gaseous SnI, name: tin monoiodide | ωB97M-V//ωB97X-D3(BJ) | Sn 5p AO contribution to the ionized MO (vertical ionization): 86 % | I 5p AO contribution to the ionized MO (vertical ionization): 11 % | rms radius of the hole orbital for vertical ionization: 2.0 Å
wurtzite Zn0.67Mg0.33O with Y on 8.33% of the cation sites and compensating vacancies on 4.17% of the cation sites, stress-free, one quasi-random Zn26Mg16Y4O48 cell | HSE (remark: not checked against measurements) | lattice constant a: 3.282 Å | c: 5.195 Å
gas-phase addition of H₂O to CrO₂Cl₂ to form CrO(OH)₂Cl₂ | PBE0-D3(BJ)//ωB97X-D3(BJ) (remark: not checked against measurements) | Δ‡H at 298 K (singlet PES, referenced to separated reactants): 125.5 kJ/mol
isolated neutral H–C atom pair, lowest state found, head-on (180° c.m. scattering), c.m. energies | scalar-relativistic PBE0 (remark: not checked against measurements) | classical turning point at 1000 eV: 0.0628 Å
Langmuir–Hinshelwood step RhCl(PF₃)₂* + BH₂* → Rh(PF₃)₂* + BH₂Cl* on Rh(111) | optB88-vdW//rev-vdW-DF2 (remark: the same calculation in rev-vdW-DF2 missed its lab check; further bonds break past the saddle) | activation energy relative to the separately adsorbed reactants: 0.47 eV
complexation reaction [WOF₆]²⁻ + HF = [WF₇(OH)]²⁻ in water | r²SCAN-D4/SMD//B3LYP-D4 with no outer waters (remark: not checked against measurements, and ωB97M-V/SMD's mean absolute error on binding constants is 8.1 log units) | log_10 K (25 °C): -13.0
gas-phase reaction Zn(NEt2)2 + H2S → Zn(NEt2)(SH) + HNEt2 | r²SCAN-D4//PBE0-D3(BJ) (remark: not checked against measurements) | heat of reaction at 298 K (ΔH, negative if exothermic): -71.4 kJ/mol
sulfur at the Σ3 (112)[11̄0] symmetric tilt grain boundary in fcc iridium, on the most open Ir site of the GB, 1 solute/0.72 nm² | r²SCAN (remark: this method missed its lab check) | solute binding energy relative to a substitutional site in bulk Ir, negative if bound: -1.17 eV
amorphous Ga-Zn oxide (Ga:Zn = 1:5), Zn atom (neighbours O at 1.93, 1.95 and 1.96 Å; nearest metal Ga at 2.67 Å; 4.94 Å from the defect) at an O vacancy holding one H (charge 0; as H on metal; the missing O was bonded to 1 Ga and 2 Zn; nearest metals Zn at 1.8 Å, Zn at 2.1 Å, Zn at 2.7 Å, Zn at 2.8 Å and Ga at 2.8 Å) | r²SCAN (remark: not checked against measurements; a learned potential made the glass; the structure isn't a minimum in HSE06; the isotropic part lacks core polarization; this form is never the stable one in HSE06) | ⁶⁷Zn isotropic hyperfine parameter A_iso: 216 MHz | smallest-magnitude ⁶⁷Zn A-tensor principal component: 205 MHz | principal ⁶⁷Zn HFCC (middle in magnitude): 206 MHz | largest-magnitude principal value of the ⁶⁷Zn hyperfine tensor: 236 MHz
2H-MoSe₂ (space group P63/mmc) with As replacing 1% of the Se atoms (3.2×10²⁰ cm⁻³), non-SOC calculation, bulk layered phase, ordered array of charge-neutral dopants, undoped lattice constants from r2SCAN+rVV10 | TASK on r²SCAN+rVV10 geometries (remark: the same calculation in HSE06 missed its lab check) | theoretical Δ(EC − EV) on doping for the host-like band edges: -0.033 eV
zinc blende GaN with Ca on 33.3% of the cation sites and Ta on 16.7% of the cation sites, stress-free, one quasi-random Ga24Ca16Ta8N48 cell | r²SCAN+rVV10 (remark: not checked against measurements) | E − Ewz: 48.9 meV per formula unit
gaseous Te(OH)2⁺, doublet, cation of: dihydroxotellurium | ωB97X-D3(BJ) | ZPE: 0.707 eV | lowest normal-mode frequency (harmonic): 133 cm-1 | harmonic wavenumber of the highest-frequency mode: 3784 cm-1
the gas-phase reaction Al(CH3)BrCl → Al(CH3)Cl + Br | a collision-limit estimate on ωB97M(2)//PBE0-D3(BJ) with Lindemann falloff (remark: not checked against measurements) | upper-limit log10 k (k in s⁻¹) at 300 °C with 100 Pa of N₂ as bath gas: -22.6
bare CoSi2(111), ending in a Si-Co-Si trilayer, surface Si atom (bonded to 3 Co and 3 Si, and to C of the adsorbate; level with the adsorbate-free surface's top heavy atom) beside reacted AlMe2Cl (split into CH3AlCl (on Co and Si) and CH3 (on Si)), coverage 0.91 per nm² | RPBE ΔSCF on r²SCAN+rVV10 geometries (remark: its lab check passed, but had no case like this; other products may be lower) | Fermi-referenced Si 2p3/2 XPS binding energy calibrated to a single measured peak: 99.09 eV | Si 2p3/2 binding energy shift relative to the substrate peak: -0.40 eV
HfSiO4 [I41/amd], H on O's site | DD-RSH-CAM (remark: this charge state isn't settled) | minimum H–Hf interatomic distance in charge state -2: 1.85 Å | distance of the H atom from the lattice site, charge -2: 1.08 Å | minimum H–Si interatomic distance in charge state -3: 1.78 Å | distance of the H atom from the lattice site, charge -3: 1.09 Å
Cl substituting for Si at the metastable form of the coincidence interface of tetragonal MoSi2(110) with O-terminated α-quartz SiO2(0001), 1.59 nm² of interface per solute atom, surface cell ratio 9:7, relative rotation 19°, residual SiO₂ strain 4.4% / 4% | r²SCAN (remark: not checked against measurements; an idealized interface, with no sites tried inside the SiO2; the partner has distorted; the clean interface may be only metastable; the host has moments that may be an artifact; the solute relaxes over 1 Å off that site) | ΔE_seg for the lowest-energy segregation site, bulk MoSi₂ substitutional reference (negative = attractive): -4.49 eV
a-Si₃N₄ with an areal density of 4.3 per nm² for NH₂ and 4.3 per nm² for NH, tetraisopropoxohafnium adsorbed, lateral cell area 2.33 nm², under 10 Pa of gas | transition-state theory on rev-vdW-DF2//r²SCAN+rVV10 (remark: not checked against measurements; one patch of a glass that a learned potential made; the slab has a lower form) | log10 of the equilibrium fractional coverage by the intact molecule at 250 °C, ignoring reactions: -3.9
the reaction PtCl* → Pt* + Cl* on Si-terminated PtSi(011) (axes b < a < c) | r²SCAN+rVV10//rev-vdW-DF2 (remark: the same calculation in rev-vdW-DF2 missed its lab check; an earlier saddle may be higher) | transition-state energy relative to the adsorbed reactant: 0.45 eV
copper cluster (n = 3) on a bare WC(0001) substrate with an tungsten-terminated surface, energetically preferred 3D or upright adsorption geometry | r²SCAN+rVV10 (remark: the heaped form may be barely stable, or a saddle) | closest Cu···Cu contact within the cluster: 2.32 Å | d_min to surface W: 2.44 Å | qB(cluster): -0.48 e | net spin magnetisation of the cluster by Hirshfeld partitioning: 0.0 μ_B | cluster–support adhesion energy, E_adh (gas-phase cluster fixed in the adsorbed geometry as reference, positive for binding): 6.35 eV
In-Ga-Zn oxide (amorphous, 5:1:6 metal atomic ratio), O atom (neighbours In at 2.13 Å (which has 6 O), In at 2.17 Å (5 O), In at 2.18 Å (5 O), In at 2.23 Å (6 O)), quenched structure 1, no defects | HSE06 ΔSCF on r²SCAN geometries (remark: not checked against measurements; a learned potential made the glass) | ΔEB(O 1s) with respect to the pristine-film O average: 0.11 eV
a-Al₂O₃ (7.2 OH/nm²), reaction MoCl5 → MoCl4* + Cl* at a full inhibitor layer of hexanethiol (bound by HexSH + OH* → C6H13S* + H2O; 4.5 per nm²), in-plane cell area 1.11 nm² | HSE06-D3(BJ)//r²SCAN+rVV10 (remark: not checked against measurements; a higher saddle may lie on the way; a surface atom is drawn up, over an unknown barrier; an unconfirmed saddle; its electronic state is in doubt; one patch of a glass that a learned potential made; the slab has a lower form) | Ea from the adsorbed state: 1.54 eV
the gas-phase reaction BCl2(NHMe) → BCl2 + NHMe | PBE0-D3(BJ) (remark: not checked against measurements) | BDE at 298 K: 531.2 kJ/mol | ΔS_rxn at 298 K and 1 bar: 181 J/(mol K)
H/Ge(111), neutral Si atom on Ge's site, in-plane supercell area 1.25 nm² | r²SCAN+rVV10 | average silicon–host bond length in the first atomic layer of the surface: 2.40 Å | average bond distance ⟨r⟩ to the surrounding host atoms for Si in the second atomic plane: 2.40 Å | average Si–host bond length for Si in the third atomic layer: 2.41 Å | mean length of the Si atom's bonds to the host (in the fourth atomic layer): 2.41 Å | mean length of the Si atom's bonds to the host (in the eighth atomic layer): 2.41 Å
dysprosium sesquioxide (Dy₂O₃) [No. 206], Al interstitial | DD-RSH-CAM (remark: a lower state may be missing; the host's gap may be too wide; this method missed its lab check; 4f levels left out) | (+3/+2) charge transition level above the VBM: 5.08 eV | (+3/+2) charge transition level below the CBM: 1.66 eV | (0/−1) charge transition level above the VBM: 6.17 eV | (0/−1) charge transition level below the CBM: 0.57 eV